{"formula": "Ti at the Σ5 (001) twist GB in fcc Rh", "case": "Rh-site substitution at the site of greatest compression, GB area per solute 0.72 nm²", "xc": "DFT (r2SCAN)", "remark": "this method missed its lab check", "solute segregation energy, referenced to a substitutional site in bulk Rh (negative values favour segregation) [eV]": 0.04}